r2SCAN run on YZn₃Ga₂ (space group #71) finished: absorption of a small sphere in water (400 to 700 nm) = 9.3 μm²/μm³, absorption of a small sphere in water (700 to 1350 nm) = 3.1 μm²/μm³